When C10H20O6 (space group P21) is calculated with r2SCAN+SOC, the energy separation of the spin-split valence bands is 0.00 meV and the conduction-electron spin splitting is 0.00 meV.
We ran r2SCAN+rVV10 on CsAg2PS4 (space group I222) and found that its average Bader volume per Cs atom is 33.5 Å3, its average Bader volume per Ag atom is 23.2 Å3, its average Bader volume per P atom is 10.6 Å3 and its average Bader volume per S atom is 27.6 Å3.
When InPuO4(OH)2 (space group P-1) is calculated with r2SCAN, the me* is 8.80 mₑ.
We ran r2SCAN+rVV10 on PdSn4As2 (space group C2/m) and found that its average Bader volume per Pd atom is 22.1 Å3, its average Bader volume per Sn atom is 24.6 Å3 and its average Bader volume per As atom is 27.8 Å3.
We ran r2SCAN on ZrTiZn4 (space group F-43m) and found that its closest Zn–Zn contact distance is 2.55 Å, its nearest-neighbour Ti–Zn distance is 2.99 Å and its nearest-neighbour Zr–Zn distance is 2.99 Å.
We ran r2SCAN on MgRu2Sb (space group Fm-3m) and found that its Ru 4d PDOS at EF (states/eV/Ru atom) is 0.53, its Sb 5s PDOS at EF (states/eV/Sb atom) is 0.016 and its Sb 5p PDOS at EF (states/eV/Sb atom) is 0.13.
When InAlS3 (space group P61) is calculated with r2SCAN+SOC, the energy separation of the spin-split valence bands is 5 meV and the conduction-electron spin splitting is 0.00 meV.
We ran r2SCAN+rVV10 shifted to the HSE06 gap on Rb3Sc2PuSe6 (space group C2/m) and found that its refractive index (589 nm, nearly ⊥ ab plane) is 2.21, its n(589 nm) at 3° from the a axis is 2.43 and its refractive index along the b axis at 589 nm is 2.44.
When Ba2Mg3AgSn4 (space group P-4m2) is calculated with r2SCAN, the calculated band gap with SOC is 0.00 eV.
When Ra2LaTaO6 (space group C2/m) is calculated with r2SCAN, the cell volume per atom is 16.8 Å3/atom.
We ran r2SCAN+SOC on C24H22N4O6 (space group P-1) and found that its energy separation of the spin-split valence bands is 0.00 meV, its α (VB spin splitting) is 0.00 eV Å, its conduction-electron spin splitting is 0.00 meV and its coefficient α of the linear-in-k spin splitting in the conduction band is 0.00 eV Å.
We ran r2SCAN+U on MgV3O6 (space group P1) and found that its magnetic moment per atom is 0.50 μB/atom.
When RhIrB (space group Fdd2) is calculated with r2SCAN, the E_f is -0.25 eV/atom.
We ran r2SCAN on MoPd12Al3 (space group P4/mmm) and found that its E_f is -0.48 eV/atom.
We ran r2SCAN+rVV10 on BaAgS2 (space group P4/mmm) and found that its C_abs/V of a small sphere in water (400–700 nm) is 25 μm²/μm³ and its C_abs/V of a small sphere in water (700–1350 nm) is 11 μm²/μm³.
When C6H15Cl3N3Sc (space group P21/m) is calculated with r2SCAN+rVV10, the ratio of bulk modulus to shear modulus is 2.49, the compressional wave velocity is 3.19 km s⁻¹, the speed of sound (transverse waves) is 1.63 km s⁻¹, the vm is 1.83 km s⁻¹, the Debye temperature is 245 K and the minimum lattice thermal conductivity is 0.73 W m-1 K-1.
We ran r2SCAN+U on SrMgNiF6 (space group P-31c) and found that its Ni local moment is 1.75 Bohr magnetons and its F local moment is 0.03 Bohr magnetons.
We ran HSE06 on YCrF5 (space group P21/c) and found that its highest Cr on-site moment magnitude within atom-centered spheres is 3.07 Bohr magnetons.
When BaBi2O6 (space group P-31m) is calculated with r2SCAN+SOC, the energy separation of the spin-split valence bands is 0.00 meV, the α (VB spin splitting) is 0.00 eV Å, the conduction-electron spin splitting is 0.00 meV and the coefficient α of the linear-in-k spin splitting in the conduction band is 0.00 eV Å.
We ran r2SCAN on FeNi3 (space group Pmmm) and found that its Fe-site Vzz is -2.75 ×10²¹ V/m² and its asymmetry parameter of the electric field gradient at Fe is 0.08.
We ran r2SCAN+rVV10 on Sr2CoIr (space group R3m) and found that its Sr 4d PDOS at EF (states/eV/Sr atom) is 0.47, its Co 3d PDOS at EF (states/eV/Co atom) is 0.59 and its Ir 5d PDOS at EF (states/eV/Ir atom) is 0.36.
When BaTi8O16 (space group I-4) is calculated with r2SCAN+U, the ratio of bulk modulus to shear modulus is 3.64, the compressional wave velocity is 6.74 km s⁻¹, the speed of sound (transverse waves) is 3.03 km s⁻¹, the vm is 3.41 km s⁻¹, the Debye temperature is 441 K and the minimum lattice thermal conductivity is 1.3 W m-1 K-1.
We ran r2SCAN on Am3O3S (space group R-3) and found that its Am 6d PDOS at EF (states/eV/Am atom) is 0.12, its Am 5f PDOS at EF (states/eV/Am atom) is 1.63, its O 2p PDOS at EF (states/eV/O atom) is 0.15 and its S 3p PDOS at EF (states/eV/S atom) is 0.14.
We ran HSE06 on Na8CmSi6O18 (space group R-3m) and found that its calculated minimum direct band gap is 1.41 eV.